Computed values

bond scission in SiF3CH3* to give CH3* and SiF3* on NiSi(010) with a mixed Ni–Si termination (axis convention b < a < c) / r2SCAN+rVV10//rev-vdW-DF2 (remark: the same calculation in rev-vdW-DF2 missed its lab check; only an estimate, as no saddle converged) / forward barrier Ea,fwd, referenced to the adsorbed reactant: 0.88 eV / transition-state energy relative to the gas-phase reactant: 0.54 eV
monoclinic HfO2, space group P21/c, with La on 6.25% and Nb on 6.25% of cation sites, clamped to the polar phase's (001) plane at -2% biaxial strain, in its own lowest orientation, one quasi-random Hf28La2Nb2O64 cell / HSE06 on r2SCAN+rVV10 geometries (remark: not checked against measurements) / calculated electronic band gap (counting any defect levels): 4.6 eV